Compound; Symmetry; Method; Largest spin moment on one atom [μB]
SrCoF6; R-3m; r²SCAN; 3.471